[optB88-vdW//r2SCAN+rVV10] bare Ru(0001), bis(hexafluoroacetylacetonato)copper adsorbed, 1.57 nm² cell (remark: not checked against measurements; crowded by its periodic images; the adsorbed molecule has a nearly broken bond): adsorption energy of the intact molecule, negative when bound = -4.63 eV
[HSE06-D3(BJ)//r2SCAN+rVV10] amorphous WO3 with 4.1 OH per nm² (a model of tungsten's native oxide), carrying the product of O-H* + Ru(tmm)(CO)3 → O-Ru(CO)3(tmm·H)*, reaction Ru(CO)3(tmm·H)* + H2 → RuH(CO)3(tmm·H)* + H* (with that H on an atom that held the fragment), 1.46 nm² cell (remark: not checked against measurements; one patch of a glass that a learned potential made): transition-state energy relative to the adsorbed state = 1.14 eV, apparent barrier (transition state vs. separated reactants) = 1.04 eV
[r2SCAN+rVV10] bare cubic TaN(100), distorted, reaction [C2H5O]* + HfCl4 → Cl* + [C2H5O]HfCl3 at a full inhibitor layer of ethanol (bound by EtOH → C2H5O* + ½ H2; 7.8 per nm²), less one molecule per cell,, 1.54 nm² cell (remark: not checked against measurements; the ideal slab's distortion is peculiar to this cell): reaction energy from the separated reactants to the separated products = 0.03 eV
[transition-state theory on ωB97M-V//r2SCAN+rVV10] OH-terminated amorphous SiO2 (4.1 OH nm⁻²), tricarbonyl(trimethylenemethane)ruthenium adsorbed on a full inhibitor layer of phenol (bound by phenol + OH* → C6H5O* + H2O; 4.1 per nm²), less one molecule per cell,, surface cell area 1.45 nm² (remark: not checked against measurements; one patch of a glass that a learned potential made; the slab has a lower form; with estimated vibrations): activation energy for molecular desorption from the Arrhenius equation at 250 °C = 0.60 eV, log10(k_des/s⁻¹) for molecular desorption at 150 °C = 10.3, log10(k_des/s⁻¹) for molecular desorption at 250 °C = 11.7, log10(k_des/s⁻¹) for molecular desorption at 350 °C = 12.7
[transition-state theory on rev-vdW-DF2//r2SCAN+rVV10] Si0.5Ge0.5(100) surface in which each Si–Ge dimer has OH on Si and H on Ge, with the OH alternating between the two sides of the row, reaction O-[C3H9Si]* + MoCl5 → O-MoCl4* + [C3H9Si]Cl at a full inhibitor layer of (dimethylamino)trimethylsilane (bound by SiMe3(NMe2) + H* → SiC3H9* + C2H7N; 3.3 per nm²), less one molecule per cell,, 1.22 nm² supercell, gas pressure 10 Pa (remark: not checked against measurements; an electron may have moved between the precursor and the surface; one random arrangement of the alloy; with estimated vibrations): log10 of the net turnover frequency in s⁻¹ at 250 °C, neglecting competing reactions = -14.0, log10 of the net turnover frequency in s⁻¹ at 400 °C, neglecting competing reactions = -11.1, log10 of the net turnover frequency in s⁻¹ at 550 °C, neglecting competing reactions = -9.2
[transition-state theory on optB88-vdW//r2SCAN+rVV10] bare TiN(100) slab, Mo(CO)6 adsorbed on a full inhibitor layer of acetylacetone (enol) (bound by Hacac → C5H7O2* + ½ H2; 3.4 per nm²), less one molecule per cell,, 1.78 nm² supercell, gas pressure 10 Pa (remark: not checked against measurements; with estimated vibrations): log10 of the equilibrium fractional coverage by the intact molecule at 250 °C, ignoring reactions = -8.3
[rev-vdW-DF2//r2SCAN+rVV10] clean (110) surface of tungsten, reaction Hf(NMe2)4 → C8H23HfN4* + H* (by C-H scission; Hf(NMe2)4 = tetrakis(dimethylamido)hafnium) at a full inhibitor layer of (3-aminopropyl)triethoxysilane (bound by APTES → SiC7H18NO2* + C2H5O*; 1.3 per nm²), surface cell area 1.48 nm² (remark: not checked against measurements; a product has no bond to the surface, and might desorb; the reference layer relaxed to a lower form): reaction energy from the separated reactants to the adsorbed products = 0.42 eV
[r2SCAN+rVV10] clean (111) surface of iridium, reaction C4H9S* → C4H9* + S* at a full inhibitor layer of butanethiol (bound by BuSH → C4H9S* + ½ H2; 5.7 per nm²), surface cell area 1.59 nm²: S–C separation at the saddle point for the bond that breaks = 2.32 Å, lower bound on the magnitude of the imaginary vibrational frequency at the transition state = 188 1/cm, ZPE correction to the barrier = -0.05 eV
[r2SCAN+rVV10] amorphous Ta2O5 with 4.7 OH per nm² after the reaction O-H* + Mo(PhEt)2 → O-Mo(PhEt)(PhEt·H)*, reaction Mo(PhEt)(PhEt·H)* + H2 → MoH(PhEt)(PhEt·H)* + H* (with that H on an atom that held the fragment), surface cell area 1.27 nm² (remark: not checked against measurements; a higher saddle may lie on the way; a lower path may exist; one patch of a glass that a learned potential made; the precursor's own reaction is doubtful; the reference surface isn't in its lowest form; the slab has a lower form; the surface rearranged as it relaxed): apparent barrier (transition state vs. separated reactants) = 1.17 eV
[transition-state theory on ωB97M-V//r2SCAN+rVV10] β-Si3N4(0001) slab with surface densities of 6.0 nm⁻² for Cl and 6.0 nm⁻² for NH, reaction Ru(tmm)(CO)3 → Ru(tmm)(CO)2* + CO (Ru(tmm)(CO)3 = tricarbonyl(trimethylenemethane)ruthenium), 1.50 nm² supercell, gas pressure 10 Pa (remark: r2SCAN+rVV10 missed its lab check on sticking probabilities): Arrhenius activation energy of the reaction from the adsorbed state at 250 °C = 1.64 eV, log k (base 10, k in s⁻¹) for the surface reaction from the adsorbed state at 250 °C = -2.0, log10(k_rev/s⁻¹) at 250 °C = 8.9, log10 of the reactive sticking coefficient at 250 °C = -15.9
[transition-state theory on rev-vdW-DF2//r2SCAN+rVV10] clean (111) surface of copper, reaction Ru(tmm)(CO)3 → Ru(CO)3* + tmm* (Ru(tmm)(CO)3 = tricarbonyl(trimethylenemethane)ruthenium), 0.88 nm² supercell, gas pressure 10 Pa (remark: this method missed its lab check on sticking probabilities; a lower, reacted state exists; crowded by its periodic images; the product can fall back, so it assumes a further step that takes 1 s; the saddle covers only part of the step; the saddle may be that of another motion; with estimated vibrations): log10 of the net turnover frequency in s⁻¹ at 150 °C, neglecting competing reactions = -2.4, log10 of the net turnover frequency in s⁻¹ at 250 °C, neglecting competing reactions = -4.5, log10 of the net turnover frequency in s⁻¹ at 350 °C, neglecting competing reactions = -5.9, log10 of the net turnover frequency in s⁻¹ at 450 °C, neglecting competing reactions = -6.8
[transition-state theory on ωB97M-V//r2SCAN+rVV10] hydroxylated monoclinic HfO2(-111), with 2.3 terminal OH and 2.3 bridging OH per nm², reaction O-H* + Ru(EtCp)2 → O-Ru(EtCp)* + EtCpH (Ru(EtCp)2 = bis(ethylcyclopentadienyl)ruthenium) at a full inhibitor layer of aniline (bound by aniline + OH* → C6H6N* + H2O; 4.6 per nm²), less one molecule per cell,, 1.31 nm² cell, gas at 10 Pa (remark: not checked against measurements; from a constrained structure, not a true saddle; with estimated vibrations): Arrhenius activation energy of the reaction from the adsorbed state at 250 °C = 6.57 eV, log k (base 10, k in s⁻¹) for the surface reaction from the adsorbed state at 250 °C = -50.1, log10 of the reactive sticking coefficient at 250 °C = -60.3
[r2SCAN+rVV10] amorphous Al2O3 with 7.2 OH per nm², bis(acetylacetonato)dioxomolybdenum adsorbed on a full inhibitor layer of aniline (bound by aniline + OH* → C6H6N* + H2O; 4.5 per nm²), less one molecule per cell,, 1.11 nm² cell (remark: crowded by its periodic images; one patch of a glass that a learned potential made; the slab has a lower form): shortest oxygen–hydrogen distance, from the molecule to an inhibitor = 2.34 Å, h(Mo) of the precursor above the uppermost heavy atom of the unperturbed layer = 1.5 Å, q_Bader of the adsorbed molecule = -0.03 e
[optB88-vdW//r2SCAN+rVV10] clean (111) surface of platinum, reaction [C4H7O]* + MoCl5 → Cl* + [C4H7O]MoCl4* at a full inhibitor layer of butanal (bound by butanal → C4H7O* + ½ H2; 5.4 per nm²), surface cell area 1.67 nm² (remark: not checked against measurements; the reference layer relaxed to a lower form): reaction energy from the separated reactants to the adsorbed products = 0.97 eV
[transition-state theory on optB88-vdW//r2SCAN+rVV10] hydroxylated hexagonal La2O3(0001), with 10.0 OH per nm², reaction HfCl4 → HfCl3* + Cl* at a full inhibitor layer of butanethiol (bound by BuSH + OH* → C4H9S* + H2O; 5.8 per nm²), less one molecule per cell,, 1.20 nm² cell, gas at 10 Pa (remark: not checked against measurements; from a constrained structure, not a true saddle; other bonds change too; the inhibitors move aside, over an unknown barrier; the product can fall back, so it assumes a further step that takes 1 s; the slab has a lower form; the surface has many forms, and lower ones may exist; the top may be a constrained point on the way into the layer; with estimated vibrations): log10 of the net turnover frequency in s⁻¹ at 150 °C, neglecting competing reactions = -1.8, log10 of the net turnover frequency in s⁻¹ at 250 °C, neglecting competing reactions = -2.0, log10 of the net turnover frequency in s⁻¹ at 350 °C, neglecting competing reactions = -2.9
[optB88-vdW//r2SCAN+rVV10] clean (001) surface of C54-TiSi2, reaction Hf(NMe2)4 → C8H23HfN4* + H* (by C-H scission; Hf(NMe2)4 = tetrakis(dimethylamido)hafnium) at a full inhibitor layer of ethanol (bound by EtOH → C2H5O* + H*; 5.1 per nm²), less one molecule per cell,, surface cell area 1.57 nm² (remark: not checked against measurements; a lower path may exist; the inhibitors move aside, over an unknown barrier; the slab has a lower form): apparent barrier (transition state vs. separated reactants) = 0.77 eV, transition-state energy relative to the adsorbed state = 1.82 eV, transition-state energy difference between the inhibited and uninhibited surfaces (inhibited − uninhibited, each at its best site) = 3.08 eV